Within GGA-PBE, GdMgPd (P6̄2m) is found to have a magnetic moment of 0.00 μB/atom. AgRuF₄ (P2₁/c) was studied in r2SCAN+rVV10 (remark: the magnetic order is undecided), where its magnetic moment equals 0.17 μB/atom. Within r²SCAN, potassium molybdate(VI) (K₂MoO₄) (P3̄m1) is found to have a magnetic moment of 0.00 μB/atom. tetragonal cesium lead trichloride was studied in r2SCAN+rVV10, where its magnetic moment equals 0.00 μB/atom. Cs₇Th₆Cl₃₁ (R3̄) was studied in r2SCAN+rVV10, where its magnetic moment equals 0.00 μB/atom. Within r²SCAN, CoPd5P (P4/mmm) is found to have a magnetic moment of 0.42 μB/atom. Within r²SCAN, LaMn2PdO6 (Immm) is found to have a magnetic moment of 0.00 μB/atom. Within r2SCAN+rVV10, LiMnS2 (Pnnm) is found to have a magnetic moment of 0.00 μB/atom. LiMnPO4 (Cmcm) was studied in r2SCAN+U, where its magnetic moment equals 0.00 μB/atom. MgCr₂VO₆ (R3) was studied in GGA-PBE, where its magnetic moment equals 0.10 μB/atom. Within r2SCAN+rVV10, YAcF₆ (P2₁/m) is found to have a magnetic moment of 0.00 μB/atom. Within HSE, RbSrF3 (R-3) is found to have a magnetic moment of 0.00 μB/atom. Within r²SCAN, Fe₃GaN₄ (I4̄2m) is found to have a magnetic moment of 0.00 μB/atom. Sr₇Fe₂O₁₀ (R3̄m) was studied in r2SCAN+U, where its magnetic moment equals 0.00 μB/atom. Within HSE, Rb2CrO3 (C2/c) is found to have a magnetic moment of 0.33 μB/atom. Within r²SCAN, Cu2MnVS4 (Pm) is found to have a magnetic moment of 0.00 μB/atom. Within r2SCAN+D4, Si2NHCl6 (Cm) is found to have a magnetic moment of 0.00 μB/atom. Within r²SCAN, Cs₄Pu₃O₁₂ (I4/mmm) is found to have a magnetic moment of 0.00 μB/atom. Within r²SCAN, YGe3 (Pm-3m) is found to have a magnetic moment of 0.00 μB/atom. Within r²SCAN, CsPbBi (Imm2) is found to have a magnetic moment of 0.00 μB/atom. Within r2SCAN+rVV10, HfBeZn (Immm) is found to have a magnetic moment of 0.00 μB/atom. FeTa₄Te₄ (Ibam) was studied in r2SCAN+rVV10, where its magnetic moment equals 0.00 μB/atom. Within r2SCAN+rVV10, La₂TcO₄ (I4/mmm) is found to have a magnetic moment of 0.00 μB/atom. MnNbCl6 (R3) was studied in r2SCAN+U+rVV10 (remark: the magnetic order is undecided), where its magnetic moment equals 0.50 μB/atom.